According to DFT-PBEsol, Cs2ZnI3Cl (space group Immm) has a bulk modulus of 14 GPa.
At the PET-OMAD-S (machine-learned potential) level, lanthanum monogermanide (space group Pnma) shows a bulk modulus of 62 GPa.